First-principles data

| Formula | Symmetry | System | Theory | Remark | Result |
|---|---|---|---|---|---|
| beta-gallium(III) oxide | C2/m, No. 12 | Mn_Ga defect, on the Ga site with 6 O neighbours at a mean 2.00 Å, net spin 4 μB at charge 0 and 5 μB at charge -1 | r2SCAN | such energies were too low in their lab check | vertical electron photoionization energy of the defect in charge state -1 1.38 eV |
| Ti(N(CH3)2)2Cp adsorbed on Al-terminated Al3Ti(110) | - | - | optB88-vdW//rev-vdW-DF2 | the same calculation in rev-vdW-DF2 missed its lab check | formation energy ΔEf with respect to solid titanium and gaseous CH4, NH3 and H2 5.70 eV |
| fcc Ir(111) roughened by a two-layer-high mound of about one monolayer of its own atoms | - | 102 Å² surface cell | PBEsol+SOC + Boltzmann transport | the same calculation in r2SCAN missed its lab check | 1 − p, with p the Fuchs specularity parameter (0 for specular reflection) 0.881; (ρ − ρ_bulk)·d per surface of a thick film 5.49 μΩ cm nm |
| F interstitial at the coincidence-site-lattice interface between NiAl(110) and Si-terminated 3C-SiC(111) | - | one solute atom per 1.16 nm², matched at 10:14 surface cells, rotated by 10.9°, SiC strained by 1.4% and -0.6% | PBEsol | not checked against measurements; an idealized interface, with no sites tried inside the SiC | ΔE_seg for the preferred segregation site, vs an interstitial site in bulk NiAl (<0 = bound) -2.63 eV |
| a-HfO2 (6.7 OH/nm²) | - | reaction ZrCl4 → ZrCl3* + Cl*, 1.19 nm² cell | ωB97M-V//r²SCAN+rVV10 | r2SCAN+rVV10 missed its lab check on barriers; includes a surface proton's move; one patch of a glass that a learned potential made | Ea from the adsorbed state 0.92 eV |
| unsupported (011) nanosheet comprising 8 cationic layers of orthorhombic Pca21-ZrO2 | - | polar axis c, with 1 × (O replaced by NH) on each face per 38 Å² cell, faces named by its polarization as cut | HSE06 on r²SCAN+rVV10 geometries | not checked against measurements | bulk energy of the parent phase with respect to monoclinic P21/c bulk 62.7 meV per cation |
| a-InGaZnO (In:Ga:Zn = 1:3:6) | - | Zn atom (bonded to 4 O; to 5 O without the defect; 2.87 Å from the defect) at interstitial H (charge -1; as H on metal; nearest metals Zn at 1.7 Å, Zn at 1.7 Å, Zn at 2.9 Å, Ga at 3.0 Å and Zn at 3.3 Å) | r2SCAN | not checked against measurements; a learned potential made the glass; usually not the lowest form at this charge; includes a lasting rearrangement of the glass; without the cell's charged background, about 0.2 eV higher per unit of positive charge; with the core hole its sign may differ | initial-state Zn 1s binding energy relative to the average for zinc in the defect-free film 0.08 eV; initial-state Zn 1s core-level shift (CLS) from the same atom's binding energy in the pristine structure 0.14 eV |
| attack of aqueous OH⁻ that breaks the Si–Si bond of the Si cluster model SiH3-SiH3 | - | 3 further explicit waters, etchant at 1 mol/L, associative path | ωB97M-V/C-PCM//B3LYP-D4 | this method missed its lab check; the change with temperature is unreliable | common logarithm of the transition-state theory (TST) rate per bond per second in 1 molar etchant at 80 °C 5.0 |